* Ti3Se5S, free-standing 2D crystal, +1.5% biaxial strain in its plane: GGA-PBE mean NN distance 2.511 Å, height difference Δz between the highest and lowest atoms 3.078 Å, distance from titanium to the closest atom in its first coordination shell 2.428 Å, d_max from Ti to its first coordination shell 2.592 Å
* VMoN2 (#187), +2% biaxial strain in the (0001) plane, other dimensions held: GGA-PBEsol mean NN distance 2.112 Å, distance from nitrogen to the closest atom in its first coordination shell 2.075 Å, d_max from N to its first coordination shell 2.184 Å